Calculations on O atom transfer from adsorbed MoO₂I to the Si-terminated Mo₃Si(110) surface, leaving MoOI* with r2SCAN+rVV10//rev-vdW-DF2 (remark: the same calculation in rev-vdW-DF2 missed its lab check) yield an activation barrier from the adsorbed reactant of 0.86 eV.